Within PBEsol on r2SCAN geometries, vacancy-mediated migration of Be in TaN (tantalum(III) nitride) (P-6m2) (Ta-site species + V_Ta pair, chemical-potential range cut off by elemental precipitation or spontaneous vacancies, stability against other compounds not imposed) (remark: the same calculation in r2SCAN missed its lab check; a structure wasn't relaxed in its final electronic state; diffusion in real samples may be far faster) is found to have an activation energy of diffusion with equilibrium vacancies, Ta-rich of 5.34 eV and an activation energy of diffusion with equilibrium vacancies, N-rich of 2.67 eV.

Within r2SCAN+rVV10//rev-vdW-DF2, the dissociation of adsorbed (CH3)2NNH2 to adsorbed CH3N(CH2)NH2 and H on Ru(0001) with 2.5 preadsorbed acetylacetonate ligands per nm² (1.59 nm² cell, acac: acetylacetonate) (remark: the same calculation in rev-vdW-DF2 missed its lab check on clean surfaces' barriers; any barrier to entering the layer is left out) is found to have an ETS relative to the gas-phase reactant of -0.86 eV.

A H–Nb defect pair (H_i–Nb_Hf) in baddeleyite-type hafnium(IV) oxide (charge -1, C1 symmetry, local vibrational mode: the highest of 3, mainly a stretch of Nb-H) was studied in PBEsol at r2SCAN's lattice, where its harmonic wavenumber ν̃ equals 1658 cm⁻¹.

Within RPBE on r2SCAN geometries, solute Ca atoms in W2C (tungsten hemicarbide) (P-31m) (element-rich limits at μi = μi(pure element) or where a vacancy formation energy reaches zero, other compounds neglected) (remark: the same calculation in r2SCAN missed its lab check) is found to have an activation energy for W-vacancy-mediated diffusion at equilibrium under W-rich conditions, referenced to the most stable site of 4.28 eV and a Q (V_W mechanism, equilibrium, C-rich, from the most stable site) of 4.23 eV.